TiNiSi₂ [No. 123] was studied in DFT (PBE) (remark: doubtful: it includes the strain energy of another functional's geometry), where its formation energy equals -0.51 eV/atom.
Within MACE-MPA-0 (machine-learned potential), LuHf2TaO8 [I-4] is found to have a formation energy of -3.54 eV/atom.